Calculated properties

KMgP (space group P4/nmm) was studied in r2SCAN meta-GGA, where its formation energy equals -0.81 eV per atom.
Within r2SCAN meta-GGA, a neutral vacancy on the Ga sublattice in SrAu2Ga2 (space group P4/nmm) is found to have a change of the net moment by a vacancy of 0.00 μB.
A (1 0 0)-oriented surface of H-type La2Si2O7 was studied in r2SCAN meta-GGA (remark: perhaps lowered by a distortion), where its surface energy equals 0.84 J/m².
Bi23TcTe24Se24 (space group Cm) was studied in r2SCAN meta-GGA (remark: the magnetic order is undecided), where its magnetic moment equals 0.06 μB per atom.
Er3CuAl3Sn2 (space group P-62m) was studied in r2SCAN meta-GGA, where its formation energy equals -0.60 eV per atom.
Sc6Zr2O (space group P-3m1) was studied in r2SCAN meta-GGA, where its volume equals 21.5 Å³ per atom.
Within evGW0, Ag2HgGeTe2Se2 (space group C2) is found to have a calculated band gap of 0.52 eV.
MgIn2SnAs4H (space group Cm) (spin polarization neglected) was studied in r2SCAN meta-GGA, where its calculated band gap equals 0.82 eV.
A (1 3 1)-oriented surface of TiGe2 (space group Cmcm) was studied in r2SCAN meta-GGA, where its work function equals 4.47 eV.
Within HSE06 hybrid DFT, Sr4Sn2Se9 (space group Pbam) is found to have a calculated least direct gap of 1.58 eV and a calculated band gap with spin-orbit coupling of 1.54 eV.
LiNi3AlO5 (space group C2/m) was studied in r²SCAN+U, where its shear modulus equals 115 GPa and its Young's modulus equals 288 GPa.
PKU-5 (Al4B6O15) was studied in r²SCAN+rVV10, where its formation energy equals -2.92 eV per atom.
Within BEEF-vdW, on RPBE's structures, a (1 1 0)-oriented surface of Mg4Hg3Ga (space group P4/mmm) (remark: relaxed again to a volume 9% larger than its try's) is found to have an adsorption energy of Cl by BEEF-vdW of -1.677 eV.
GeTeCl2 (space group Pnna) was studied in HSE06 hybrid DFT, where its calculated band gap equals 1.88 eV.
Within r²SCAN+U, betaII-Li2FeSiO4 is found to have a shear modulus of 48 GPa and a Young's modulus of 124 GPa.
RuPS (space group P2_1/c) was studied in HSE06 hybrid DFT, where its calculated band gap equals 2.14 eV.
Within r²SCAN+rVV10, Nb3SiTe6 (space group Pnma) is found to have a bulk modulus of 40 GPa.
Nb3P (space group P42/n) was studied in r2SCAN meta-GGA, where its density equals 7.82 g/cm³, its energy above competing phases equals -30 meV/atom, its cohesive energy equals 6.40 eV/atom and its states at Fermi level equals 0.63 per eV per atom. Experimentally, it has a density of 7.875 g/cm³ (X-ray).
Within HSEsol, NaCa7Sn4Se16 (space group C2/m) is found to have a density of 4.33 g/cm³ and an energy above competing phases of 87 meV/atom.
Sc3ZnN (space group Pm-3m) was studied in HSE06 hybrid DFT, where its calculated band gap equals 0.00 eV.
orthorhombic Ag3Sn was studied in r2SCAN meta-GGA, where its formation energy equals 0.02 eV per atom. Experiment gives it a formation enthalpy of -16.8 kJ/mol, or -0.0435 eV/atom (298 K).
La2InSi2 (space group Pbam) was studied in r²SCAN+rVV10, where its elongation of the equilibrium shape equals 1.21, its flatness of the equilibrium shape equals 1.136, its share of the equilibrium shape on its main form of face equals 22 %, its mean surface energy of the equilibrium shape equals 1.04 J/m², its formation energy of a 5 nm particle equals -0.572 eV per atom and its sphericity of the equilibrium shape equals 0.94.
UMnZn2 (space group P21/m) was studied in r2SCAN meta-GGA, where its volume equals 16.2 Å³ per atom.
Within r²SCANh, ScIn24Al7N32 (space group P1) is found to have a magnetic moment of 0.00 μB per atom.